Simulation summary

LaBO3 (space group Pnma) by a fit to the RPA's screening (on r²SCAN's bands) => range-separation parameter μ 1.43 Å⁻¹
monoclinic AgAlTeS (space group Cc) by a fit to the RPA's screening (on r²SCAN's bands) => range-separation parameter μ 1.21 Å⁻¹
tetragonal SrHfO3 (space group I4/mcm) by a fit to the RPA's screening (on r²SCAN's bands) => range-separation parameter μ 1.44 Å⁻¹
orthorhombic BaAg2SnS4 (space group I222) by a fit to the RPA's screening (on r²SCAN's bands) => range-separation parameter μ 1.25 Å⁻¹
orthorhombic BaSrPb2O6 (space group Pmc21) by a fit to the RPA's screening (on r²SCAN's bands) => range-separation parameter μ 1.32 Å⁻¹
Ag2W2O7 (space group P-1) by a fit to the RPA's screening (on r²SCAN's bands) => range-separation parameter μ 1.38 Å⁻¹
rhombohedral BiZnO3 (space group R3) by a fit to the RPA's screening (on r²SCAN's bands) => range-separation parameter μ 1.38 Å⁻¹
monoclinic Pb3TiO5 (space group P21) by a fit to the RPA's screening (on r²SCAN's bands) => range-separation parameter μ 1.28 Å⁻¹
trigonal CaMg2As2 (space group P-3m1) by a fit to the RPA's screening (on r²SCAN's bands) => range-separation parameter μ 1.17 Å⁻¹
boron oxide-II by a fit to the RPA's screening (on r²SCAN's bands) => range-separation parameter μ 1.57 Å⁻¹
orthorhombic BaIn2Te4 (space group Cccm) by a fit to the RPA's screening (on r²SCAN's bands) => range-separation parameter μ 1.12 Å⁻¹
LaNb7O12 (space group P21/c) by a fit to the RPA's screening (on r²SCAN's bands) => range-separation parameter μ 1.40 Å⁻¹
orthorhombic Mg3MoN4 (space group Pmn21) by a fit to the RPA's screening (on r²SCAN's bands) => range-separation parameter μ 1.33 Å⁻¹
orthorhombic magnesium aluminate (space group Imma) by a fit to the RPA's screening (on r²SCAN's bands) => range-separation parameter μ 1.48 Å⁻¹
orthorhombic SrGa2Te4 (space group Cccm) by a fit to the RPA's screening (on r²SCAN's bands) => range-separation parameter μ 1.15 Å⁻¹
monoclinic Mg2ZnS3 (space group Cc) by a fit to the RPA's screening (on r²SCAN's bands) => range-separation parameter μ 1.22 Å⁻¹